DFT results

gas-phase silylation Co(acac)2 + SiH2Cl2 → Co(SiHCl2)(acac) + Hacac, with Hacac as the enol form of acetylacetone, Hacac: acetylacetone (enol), acac: acetylacetonate
functional: ωB97X-D3(BJ)
Co-O distance (reacting bond in the first reactant): 1.95 Å
Co-O Mayer bond order (reacting bond in the first reactant): 0.97
Hirshfeld charge on the Co in the first reactant: 0.43 e
H-Si distance (reacting bond in the second reactant): 1.47 Å
H-Si Mayer bond order (reacting bond in the second reactant): 0.94